DFT results

Cs4CdNi3F12 (R-3m), Pt(Ni) (site 1 of 2), 1 of 6 replaced by r2SCAN → total spin moment ms of the cell 8 μ_B, largest atomic spin magnetic moment 1.750 μ_B
Ti5Al11 (Pmm2), Zn(Al) (site 2 of 11), with 9.09% zinc by r2SCAN-L → near-Fermi-level density of states (DOS, window half-width ≈ 0.4 eV) 0.751 states/eV per atom